Simulation summary

## Y3GaO6 (space group Cmc21), element: O
r²SCAN, initial state alone results
average O 1s binding energy in the initial-state approximation: 526.18 eV
range of initial-state O 1s binding energies across sites: 0.84 eV